NbPtGa in No. 194 by r2SCAN meta-GGA → unscreened Drude plasma energy 5.40 eV, lowest of the three principal unscreened plasma energies 3.90 eV, first (lowest) plasmon energy 17.87 eV, plasmonic figure of merit −ε′/ε″ at 633 nm 0.05, total solar absorptance of an opaque surface 39 %, visible transmittance T_vis at a film thickness of 10 nm 23 %
RbPaSe₂S in No. 123 by r²SCAN+SOC → VB spin splitting 0.00 meV, valence-band spin-splitting coefficient α 0.00 eV Å, CB spin splitting 0.00 meV, linear spin-splitting coefficient of the conduction band 0.00 eV Å
RbK₂NpS₄ in No. 10 by r²SCAN+rVV10 → electron m* (∥ b) 3.6 mₑ, conduction-band effective mass at 4° from [101] 42 mₑ, conduction-band effective mass at 7° from [101̄] 44 mₑ
PtZn8 in I4/mmm by r2SCAN meta-GGA → shear modulus of elasticity 32.7 GPa, Young's modulus 89.5 GPa, ν 0.37, calculated density 9.47 g cm⁻³, bulk modulus (K) 114 GPa, universal elastic anisotropy index 0.04
YNi₂Ga₃ in No. 191 by r2SCAN meta-GGA → electron occupation of the 4p subshell per gallium atom 2.4, occupied Ga 4p band center relative to the Fermi level -3.75 eV
CuPd₂S₄ in No. 65 by r2SCAN meta-GGA → volume 17.6 Å³ per atom
ZnSnF₄ in No. 15 by r2SCAN meta-GGA → energy separation between the two highest valence bands 0.84 eV
ThMgHg in No. 189 by r2SCAN meta-GGA → worst-axis resistivity scaling figure of merit ρ0 × λ 107 ×10⁻¹⁶ Ω m²
RaSrHfZrO6 in P21/m by r2SCAN meta-GGA → Hf–O nearest-neighbor distance 2.05 Å, Zr–O nearest-neighbor distance 2.06 Å, Sr–O nearest-neighbor distance 2.62 Å, Ra–O nearest-neighbor distance 2.83 Å
La₇Ru₂Au₂ in No. 44 by r2SCAN meta-GGA → average La Bader charge 1.02 e, average Ru Bader charge -1.94 e, average Au Bader charge -1.62 e
K5CuTeS2 in P4/mmm by r²SCAN+rVV10 → E_hull 85 meV/atom, cohesive energy (E_coh) 2.97 eV/atom, calculated density 2.09 g cm⁻³, ΔHf (incl. SOC) -1.034 eV/atom
SrCuSi₃ in No. 107 by r2SCAN meta-GGA → Sr 4d partial density of states at the Fermi level per eV per Sr atom 0.10, Cu 3d partial density of states at the Fermi level per eV per Cu atom 0.049, Si 3p partial density of states at the Fermi level per eV per Si atom 0.18
Mn₂VF₈ in No. 121 by r²SCAN+U → valence band effective density of states Nv at 300 K 3.5e+20 cm⁻³, spacing between the uppermost valence band and the next one of like spin 0.11 eV, depth of the opposite-spin valence-band top below the VBM 2.50 eV
SrCa2Zn2Ga2 in R-3m by r2SCAN meta-GGA → width of the energy range where the principal components of Re ε differ in sign 0.00 eV, avg. Im ε_inter for λ from 800 to 2500 nm 19
Ca₂IrH₅ in No. 107 by r2SCAN meta-GGA → volume 11.8 Å³ per atom
Y5Rh4Pd in P4/mmm by r2SCAN meta-GGA → bulk modulus 112 GPa